compound & symmetry & theory & result \\
\hline
Mn1 Nb1 Ti4 & C2/m & r2SCAN meta-GGA & d$_{NN}$(Ti–Mn) 2.42 Å; d$_{NN}$(Nb–Mn) 2.75 Å \\
Al5 Ir6 V1 & Immm & r2SCAN meta-GGA & total DOS at the Fermi energy calculated with SOC 0.17 per eV per atom; cohesive energy E$_c$ including the spin-orbit interaction 5.98 eV/atom \\